Computed values

When trigonal Sr11Ta3O18 in P-3 is calculated with r2SCAN, the highest magnetic moment on any atom is 0.22 μB and the magnetisation μ0M is 0.00 T.

When rhombohedral Cr2GeC (chromium germanium carbide) in R-3m is calculated with r2SCAN, the highest magnetic moment on any atom is 2.02 μB, the magnetisation μ0M is 0.00 T, the absolute value of the spin polarization at EF is 0.00 % and the energy gain of the FM state over the most stable alternative spin configuration is -30 meV per magnetic atom.

We ran r2SCAN on MgIn5Nb6O24 in P-1 (remark: the magnetic order is undecided) and found that its highest magnetic moment on any atom is 0.74 μB, its magnetisation μ0M is 0.03 T and its energy gain of the FM state over the most stable alternative spin configuration is 0.0 meV per magnetic atom.

When triclinic KAg3Ru2(SO4)6 in P-1 is calculated with r2SCAN, the highest magnetic moment on any atom is 1.06 μB, the magnetisation μ0M is 0.00 T and the energy gain of the FM state over the most stable alternative spin configuration is -16 meV per magnetic atom.